First-principles data

ZrSi2 (space group Cmcm), Cr on Zr's site by PBEsol on r2SCAN geometries => magnetic moment of Cr 1.93 μB
Sc-Al compound ScAl (space group Pm-3m, no. 221), aluminum-site chromium by PBEsol on r2SCAN geometries => magnetic moment of Cr 1.35 μB
Mo-Al compound Mo3Al (space group Pm-3n, no. 223), aluminum-site chromium by RPBE on r2SCAN geometries => magnetic moment of Cr 1.44 μB